First-principles data

Within r2SCAN+rVV10, oxygen-deficient Ga-doped rutile TiO2 (2 Ti-site Ga and 1 O vacancy in 16 f.u.) (most stable of the configurations tested, unstressed, monoclinic Cm, axes as in ideal rutile with a ≤ b) (remark: not checked against measurements; functionals disagree on how polar it is; undoped rutile TiO2 comes out much too soft; includes local shifts around the defects) is found to have an average polar displacement of Ti along a of 0.017 Å, a b component of the average Ti polar displacement of 0.017 Å and a mean polar off-centring of titanium along the c axis of 0.030 Å. anatase TiO2 with 1 Be for Ti and 1 O vacancy in 12 formula units (lowest arrangement found, stress-free, space group Cm, the ideal anatase cell's axes a ≤ b) was studied in r2SCAN+rVV10 (remark: not checked against measurements; includes local shifts around the defects), where its average polar displacement of Ti along a equals 0.000 Å, its b component of the average Ti polar displacement equals 0.064 Å, its mean polar off-centring of titanium along the c axis equals 0.028 Å and its ionic polarization calculated from formal charges equals 8.4 μC cm⁻². La/Na co-substituted Sr3Ti2O7 (Ruddlesden-Popper phase, 2 La and 2 Na replacing Sr in 2 f.u.) (lowest arrangement found, stress-free, space group Cc, the ideal Ruddlesden-Popper cell's axes a ≤ b) was studied in DFT-LDA (remark: not checked against measurements; includes local shifts around the defects), where its average polar displacement of Ti along a equals 0.006 Å, its b component of the average Ti polar displacement equals 0.006 Å and its mean polar off-centring of titanium along the c axis equals 0.099 Å. Within DFT-LDA, rutile TiO2 ((111) film clamped to the lattice of SnO2, space group Cc, the ideal rutile cell's axes a ≤ b) (remark: not checked against measurements; undoped rutile TiO2 comes out much too soft) is found to have an average polar displacement of Ti along a of 0.080 Å, a b component of the average Ti polar displacement of 0.080 Å and a mean polar off-centring of titanium along the c axis of 0.085 Å. Within DFT-LDA, BaTiO3 perovskite ((001) film, biaxial ε_∥ = +1%, SG Amm2, pc axes a ≤ b) (remark: not checked against measurements) is found to have an average polar displacement of Ti along a of 0.112 Å, a b component of the average Ti polar displacement of 0.112 Å and a mean polar off-centring of titanium along the c axis of 0.000 Å. perovskite SrTiO3 with 1 Sr replaced by Ba in a supercell of 4 formula units ((001) film clamped to the lattice of LaNiO3, space group Cmm2, pseudocubic axes a ≤ b) was studied in r2SCAN+rVV10 (remark: not checked against measurements; for one orientation of the dopants; omits the quantum motion that keeps real SrTiO3 non-polar; includes local shifts around the defects), where its average polar displacement of Ti along a equals 0.000 Å, its b component of the average Ti polar displacement equals 0.000 Å and its mean polar off-centring of titanium along the c axis equals 0.185 Å. Within r2SCAN+rVV10, oxygen-deficient Al-doped rutile TiO2 (2 Ti-site Al and 1 O vacancy in 8 f.u.) (lowest-energy configuration found, (100) film under +1% biaxial strain, space group P1, ideal rutile axes) (remark: not checked against measurements; undoped rutile TiO2 comes out much too soft; includes local shifts around the defects) is found to have an average polar displacement of Ti along a of 0.039 Å, a b component of the average Ti polar displacement of 0.042 Å, a mean polar off-centring of titanium along the c axis of 0.048 Å and an ionic polarization calculated from formal charges of 13.3 μC cm⁻². Within GGA-PBEsol, Zr-substituted anatase TiO2 (3 Zr on Ti sites per 8 formula units) (single stress-free SQS cell, P2, axes as in undistorted anatase, a ≤ b) (remark: not checked against measurements; includes local shifts around the defects) is found to have an average polar displacement of Ti along a of 0.016 Å, a b component of the average Ti polar displacement of 0.016 Å and a mean polar off-centring of titanium along the c axis of 0.000 Å.